First-principles data

A neutral H interstitial in Sc3Au2CuZn3 in P31m (27-atom cell) was studied in HSE, where its electronic density of states near the Fermi level (within about 0.4 eV) equals 0.478 states/eV per atom.

C$_{\mathrm{N}}$ in Ga$_{2}$V$_{3}$N in P4$_{1}$32 (25% C-doped) was studied in r²SCAN, where its electronic density of states near the Fermi level (within about 0.4 eV) equals 0.554 states/eV per atom.

Zn$_{\mathrm{Cu}}$ in Sn$_{2}$Co$_{2}$CuAg$_{3}$ in R$\bar{3}$m (substituted fraction x = 1/4) was studied in BEEF-vdW, where its electronic density of states near the Fermi level (within about 0.4 eV) equals 0.619 states/eV per atom.

Sc$_{5}$SiSe$_{2}$S$_{3}$ in C2/m was studied in GGA-PBEsol, where its electronic density of states near the Fermi level (within about 0.4 eV) equals 0.222 states/eV per atom and its mixing enthalpy with respect to C2/m Sc$_{5}$SiSe$_{5}$ and C2/m Sc$_{5}$SiS$_{5}$ equals 11.68 meV per atom.

V$_{\mathrm{B}}^{×}$ (site 2 of 2) in Ta$_{3}$MgB$_{8}$ in P6/mmm (48 atoms/cell) was studied in HSE, where its electronic density of states near the Fermi level (within about 0.4 eV) equals 0.204 states/eV per atom.

A neutral Bi vacancy in BiP in P2/m (32-atom cell) was studied in r²SCAN, where its electronic density of states near the Fermi level (within about 0.4 eV) equals 0.266 states/eV per atom.

Mo$_{5}$TiTa$_{2}$ in Fmmm was studied in TM, where its electronic density of states near the Fermi level (within about 0.4 eV) equals 0.787 states/eV per atom.

Within HSE, H$_{\mathrm{i}}^{×}$ in Ir$_{7}$Zr in Fm$\bar{3}$m (32 atoms/cell) is found to have an electronic density of states near the Fermi level (within about 0.4 eV) of 0.519 states/eV per atom.

Sn$_{\mathrm{Ti}}$ (3-fold site) in AlTi$_{3}$C$_{2}$ MAX phase (substituted fraction x = 1/24) was studied in r²SCAN, where its electronic density of states near the Fermi level (within about 0.4 eV) equals 0.296 states/eV per atom.

Within SCAN, Cd$_{\mathrm{Cu}}$ (site 1 of 4) in Cu$_{7}$PdPt$_{4}$ in P$\bar{3}$m1 (14.3% Cd-doped) is found to have an electronic density of states near the Fermi level (within about 0.4 eV) of 0.418 states/eV per atom.

Within HSEsol, Pt$_{\mathrm{Rh}}^{×}$ in Pt$_{2}$Rh$_{4}$Sc$_{2}$B in I4/mmm (36 atoms/cell) is found to have an electronic density of states near the Fermi level (within about 0.4 eV) of 0.510 states/eV per atom.

Within GGA-PBEsol, F$_{\mathrm{O}}$ (site 1 of 2) in Ir$_{3}$Ba$_{2}$O$_{9}$ in I23 (substituted fraction x = 1/18) is found to have an electronic density of states near the Fermi level (within about 0.4 eV) of 0.533 states/eV per atom.

Cu$_{2}$Ca$_{2}$AsSb in P$\bar{6}$m2 was studied in DFT-LDA (remark: doubtful: the average over energy may be far from the value at the Fermi level itself, and can even change the other way), where its electronic density of states near the Fermi level (within about 0.4 eV) equals 0.247 states/eV per atom.

Al$_{\mathrm{Zn}}$ in ZnRuMnV in F$\bar{4}$3m (substituted fraction x = 1/8) was studied in GGA-PBEsol (remark: doubtful), where its electronic density of states near the Fermi level (within about 0.4 eV) equals 0.713 states/eV per atom, its spin polarisation of the electronic states near the Fermi level equals -65.85 %, its M$_{tot}$ per cell equals 14.09 Bohr magnetons and its maximum local spin moment equals 2.189 Bohr magnetons.

Within r²SCAN, Sn$_{3}$Ni$_{6}$Sc$_{4}$Ge in Pm is found to have an electronic density of states near the Fermi level (within about 0.4 eV) of 0.636 states/eV per atom and a mixing enthalpy with respect to R3m Sc$_{2}$Ni$_{3}$Sn$_{2}$ and R3m Sc$_{2}$Ni$_{3}$Ge$_{2}$ of 9.024 meV per atom.

Cu$_{2}$Al$_{3}$Mo in Imm2 was studied in HSE, where its electronic density of states near the Fermi level (within about 0.4 eV) equals 0.238 states/eV per atom.